Calculated properties

[rVV10] CuSiS3 (C2/m, #12): bulk modulus K = 29 GPa
[r²SCAN] CaCd2C3N6 (C2/m): bulk modulus K = 90 GPa
[rVV10] ReWMoS5Te (Cm, #8): bulk modulus K = 48 GPa
[rVV10] AlGeTe3 (P-31m, #162): bulk modulus K = 29 GPa
[HSE06] SnCdRhRu (F-43m, #216): bulk modulus K = 185 GPa
[rVV10] ordered Al0.25Ga0.75Se2 (P1, #1): bulk modulus K = 23 GPa
[PET-OMat-S (machine-learned potential)] SnAg4Pt (C2/m, #12): bulk modulus K = 97 GPa
[PET-OMat-S (machine-learned potential)] ordered Ta1.5Nb0.5WAg (Pmm2, #25): bulk modulus K = 180 GPa
[PET-OMat-S (machine-learned potential)] ZnY3Mg3Si2 (P-62m, #189): bulk modulus K = 68 GPa
[PBEsol] Zr2CuN (R-3m, #166): bulk modulus K = 156 GPa
[PBEsol] GaInZn3S6 (R3m, #160): bulk modulus K = 70 GPa
[PBEsol] Nb2W2CN (P3m1, #156): bulk modulus K = 283 GPa